Simulation summary

We ran DD-RSH-CAM, as a correction to r2SCAN+rVV10 on the (100) face of orthorhombic zinc silicon nitride and found that its ionisation energy (DD-RSH-CAM) is 7.40 eV and its DD-RSH-CAM electron affinity is 1.79 eV.
When the (110) face of Pb3SnTe4 (space group P4/mmm) is calculated with DD-RSH-CAM, as a correction to r2SCAN+rVV10, the ionisation energy (DD-RSH-CAM) is 3.92 eV and the DD-RSH-CAM electron affinity is 3.61 eV.
When the (0001) face of Tl2Mg(CO3)2 (space group R-3m) is calculated with DD-RSH-CAM, as a correction to r2SCAN+rVV10 (remark: the crystal distorts in a learned potential), the ionisation energy (DD-RSH-CAM) is 6.46 eV and the DD-RSH-CAM electron affinity is 0.70 eV.
We ran DD-RSH-CAM, as a correction to r2SCAN on the (110) face of zinc-blende beryllium sulfide and found that its ionisation energy (DD-RSH-CAM) is 7.43 eV and its DD-RSH-CAM electron affinity is 2.73 eV.
When the (10-10) surface of La3AgSiS7 (space group P63) is calculated with DD-RSH-CAM, as a correction to r2SCAN+rVV10, the ionisation energy (DD-RSH-CAM) is 6.43 eV and the DD-RSH-CAM electron affinity is 3.37 eV.
When the (100) face of Ba(SeCN)2 (space group C2/c) is calculated with DD-RSH-CAM, as a correction to r2SCAN, the ionisation energy (DD-RSH-CAM) is 7.67 eV and the DD-RSH-CAM electron affinity is 1.66 eV.
We ran DD-RSH-CAM, as a correction to r2SCAN+rVV10 on the (0001) surface of Sc2O2S (space group P63/mmc) (remark: about 0.5 eV more on a face of like energy) and found that its ionisation energy (DD-RSH-CAM) is 6.11 eV and its DD-RSH-CAM electron affinity is 2.30 eV.
We ran DD-RSH-CAM, as a correction to r2SCAN on the (0001) surface of Ca4Ta2O9 (space group P-3c1) and found that its ionisation energy (DD-RSH-CAM) is 5.62 eV and its DD-RSH-CAM electron affinity is -2.37 eV.
We ran DD-RSH-CAM, as a correction to r2SCAN+rVV10 on the (131) surface of Bi2TeO6 (space group Cmce) (remark: about 1.8 eV less on a face of like energy; the crystal distorts in a learned potential) and found that its ionisation energy (DD-RSH-CAM) is 7.92 eV and its DD-RSH-CAM electron affinity is 4.09 eV.
We ran DD-RSH-CAM, as a correction to r2SCAN+rVV10 on the (110) surface of NaTl3Se4 (space group P4/mcc) (remark: about 1.3 eV more on a face of like energy) and found that its ionisation energy (DD-RSH-CAM) is 4.99 eV and its DD-RSH-CAM electron affinity is 3.36 eV.
We ran DD-RSH-CAM, as a correction to r2SCAN+rVV10 on the (10-14) face of TlBO3 (space group R-3c) and found that its ionisation energy (DD-RSH-CAM) is 8.72 eV and its DD-RSH-CAM electron affinity is 5.33 eV.
When the (100) face of lithium tellurate (space group P4_122) is calculated with DD-RSH-CAM, as a correction to r2SCAN+rVV10, the ionisation energy (DD-RSH-CAM) is 9.12 eV and the DD-RSH-CAM electron affinity is 2.45 eV.